Calculated properties

(001) monoclinic Hf2MgS4 surface in C2/m, #12, 11.0 Å thick film; r2SCAN+rVV10 (remark: doubtful); density of states within about 0.2 eV of the Fermi energy 0.409 states/eV per atom
CuGe2SrZn, (100)-oriented film, ≈9-Å-thick layer with the outermost Zn substituted by Ag, indices in the ordered crystal's lattice basis; PBEsol; density of states within about 0.2 eV of the Fermi energy 0.561 states/eV per atom
(100) tetragonal AuMgZn2 surface in I-4m2, #119, 8.1 Å thick film; HSE06 (remark: doubtful); density of states within about 0.2 eV of the Fermi energy 0.245 states/eV per atom
orthorhombic TaTe5 in Cmcm, #63, ultrathin sheet, 2L; HSE06+D3(BJ); density of states within about 0.2 eV of the Fermi energy 0.359 states/eV per atom